Calculated properties

According to DFT-r2SCAN, Cl on C's site next to Si on C's site in 4H-SiC (P63mc) (4H polytype, charge +3, C1 symmetry, atom: the defect's Si, with 4 Si as neighbours) has an Einstein frequency along the stiffest axis (all other atoms fixed) of 557 1/cm, a single-atom vibrational frequency along the axis of intermediate stiffness with all other atoms frozen of 539 1/cm and a ν̃_E (softest axis, all other atoms fixed) of 464 1/cm.

At the DFT-r2SCAN level, Mg on Si's site next to N on O's site in alpha-quartz SiO2 (P3221) (charge +1, C1 symmetry, atom: the defect's N, with 1 O and 1 Si as neighbours) shows an Einstein frequency along the stiffest axis (all other atoms fixed) of 1108 1/cm, a single-atom vibrational frequency along the axis of intermediate stiffness with all other atoms frozen of 367 1/cm and a ν̃_E (softest axis, all other atoms fixed) of 197 1/cm.

At the DFT-r2SCAN level, C on O's site next to interstitial H in monoclinic HfO2 (P21/c) (charge +1, at a 3-fold site of O, C1 symmetry, atom: the defect's H, with 1 C and 1 Hf as neighbours) shows an Einstein frequency along the stiffest axis (all other atoms fixed) of 3034 1/cm, a single-atom vibrational frequency along the axis of intermediate stiffness with all other atoms frozen of 1309 1/cm and a ν̃_E (softest axis, all other atoms fixed) of 693 1/cm.

According to DFT-r2SCAN, a substitutional gold impurity paired with the hydrogen interstitial in Si-I (charge -2, C3v symmetry, atom: the defect's H, with 1 Au as neighbours) has an Einstein frequency along the stiffest axis (all other atoms fixed) of 1935 1/cm, a single-atom vibrational frequency along the axis of intermediate stiffness with all other atoms frozen of 492 1/cm and a ν̃_E (softest axis, all other atoms fixed) of 483 1/cm.